{"compound": "BiSbSe3", "space_group": "Pnma", "method": "HSE06+D3", "computed energy gap [eV]": 1.18}
{"compound": "C20H56Br", "space_group": "Cmm2", "method": "r²SCAN+rVV10", "computed energy gap [eV]": 0.00}
{"compound": "Rb8In27Sb19", "space_group": "R3", "method": "HSE06", "computed energy gap [eV]": 0.37}
{"compound": "boron trioxide", "space_group": "Cc", "method": "HSE06", "computed energy gap [eV]": 9.84, "experiment": "B2O3 (amorphous): optical gap = 7.2 eV (UV absorption edge)"}
{"compound": "Ba2Sr(BO3)2", "space_group": "C2/c", "method": "r²SCAN0", "computed energy gap [eV]": 7.11}
{"compound": "K4Sr28Sn11Bi28", "space_group": "P222", "method": "HSE06", "computed energy gap [eV]": 0.43}
{"compound": "niobium dioxide bromide", "space_group": "Pnma", "method": "HSE06", "computed energy gap [eV]": 2.72}
{"compound": "SrNdGaGeO6", "space_group": "P21", "method": "r2SCAN", "remark": "4f levels left out", "computed energy gap [eV]": 3.18}
{"compound": "SrAgCuSiTe4", "space_group": "P31", "method": "HSE06", "computed energy gap [eV]": 1.69}
{"compound": "Ba2Re2O9", "space_group": "Pnma", "method": "HSE06", "computed energy gap [eV]": 3.74}
{"compound": "Ni3Be2Si4", "space_group": "Imm2", "method": "r2SCAN", "computed energy gap [eV]": 0.00}
{"compound": "CoBe2", "space_group": "P-62m", "method": "r2SCAN", "computed energy gap [eV]": 0.00}
{"compound": "ordered Mg0.5Cd0.5Se2", "space_group": "P21/c", "method": "HSE06", "computed energy gap [eV]": 1.82}
{"compound": "La3YW4B16", "space_group": "Pm", "method": "HSE06", "computed energy gap [eV]": 0.42}
{"compound": "Ga4Ge3SiSe4", "space_group": "P-3m1", "method": "HSE06", "computed energy gap [eV]": 1.33}
{"compound": "Ni2Zr3S6", "space_group": "R3c", "method": "HSE06", "computed energy gap [eV]": 0.79}
{"compound": "YSiS", "space_group": "P3m1", "method": "r2SCAN", "computed energy gap [eV]": 0.00}
{"compound": "monoclinic Y4Al2O9", "method": "r²SCAN0", "computed energy gap [eV]": 7.17}
{"compound": "CsSnON", "space_group": "Pbca", "method": "HSE06", "computed energy gap [eV]": 2.31}
{"compound": "Cs2RbTa3O6(BO3)2", "space_group": "Cm", "method": "PBE0", "computed energy gap [eV]": 5.12}
{"compound": "LuGeSe3", "space_group": "P-31m", "method": "HSE06", "computed energy gap [eV]": 1.86}
{"compound": "Ca2Th4P5", "space_group": "P-3m1", "method": "r2SCAN", "computed energy gap [eV]": 0.00}
{"compound": "K3LiGeO4", "space_group": "P21/c", "method": "HSE06", "computed energy gap [eV]": 5.22}
{"compound": "Be2Al2CSe2S", "space_group": "Pmm2", "method": "HSE06", "computed energy gap [eV]": 1.87}
{"compound": "B3AsSe2", "space_group": "R3m", "method": "optB88-vdW", "computed energy gap [eV]": 1.19}
{"compound": "Pt2ThSe4", "space_group": "I41/a", "method": "r2SCAN", "computed energy gap [eV]": 1.01}
{"compound": "KVMoO6", "space_group": "R3m", "method": "HSE06", "computed energy gap [eV]": 3.20}
{"compound": "TlBi(CO3)2", "space_group": "P21", "method": "HSE06", "computed energy gap [eV]": 4.79}
{"compound": "TlBiSe2", "space_group": "P-3m1", "method": "HSE06", "computed energy gap [eV]": 0.40}
{"compound": "Ba4MgGe2N6", "space_group": "Fddd", "method": "HSE06", "computed energy gap [eV]": 2.82}
{"compound": "GdAu3O6", "space_group": "I41/a", "method": "HSE06", "computed energy gap [eV]": 2.90}
{"compound": "Cs2Al2OSe3", "space_group": "P-1", "method": "DD-r²SCANH with spin-orbit coupling", "computed energy gap [eV]": 5.13}